DFT results

| crystal | symmetry | system | theory | result |
|---|---|---|---|---|
| PbGe7 | P3m1, no. 156 | neutral Ge vacancy (site 3 of 7), 32-atom cell | PBEsol | average outward breathing displacement of the defect's nearest neighbours -0.432 Å; maximum host-atom displacement 0.454 Å |
| LaAl2 | I41/amd, no. 141 | - | LDA | DOS within ~0.4 eV of E_F 0.588 states/eV per atom |